Calculated properties

ordered Fe₂CoSn₀.₅Si₀.₅ (space group P-4m2) | HSE03 | calculated energy band gap 0.00 eV
Ti₂Cr₂CN₃ (11-20) surface (space group R-3m), 7.4 Å thick film | DFT-LDA | calculated energy band gap 0.00 eV
Ga₆P₅As (10-10) surface (space group P31m), 17.4 Å thick film | HISS | calculated energy band gap 2.26 eV
Ti6N2O (space group P-31m) | HSE06 hybrid DFT | calculated energy band gap 0.00 eV
SrRuGe₃ (11-20) surface (space group P6₃/mmc), 6.1 Å thick film | HSE06 hybrid DFT | calculated energy band gap 0.00 eV
YLuZn₂P₂O₂ (space group P2/m) | HSE06 hybrid DFT | calculated energy band gap 1.85 eV
NiAlP, (110) thin film, approximately 12 Å thick, indexed in the ordered unit cell, with In on the outermost Al sites | HSE06 hybrid DFT | calculated energy band gap 0.00 eV
RhZn₂Ga (0001) surface (space group P6₃/mmc), 15.8 Å thick film | HSE06 hybrid DFT | calculated energy band gap 0.00 eV
Sc₄ZrRh₅ (110) surface (space group P4/mmm), 9.1 Å thick film | HSE06 hybrid DFT | calculated energy band gap 0.00 eV
BaCaCoWO₆ (space group F-43m) | r2SCAN meta-GGA | calculated energy band gap 0.00 eV
CaNiAl, (010) film, about 8 Å thick (on the ordered crystal's own axes) | HSEsol | calculated energy band gap 0.00 eV
ordered LiBa₀.₅Ca₀.₅P (11-20) surface (space group P-3m1), 6.6 Å thick film | sX-LDA | calculated energy band gap 1.01 eV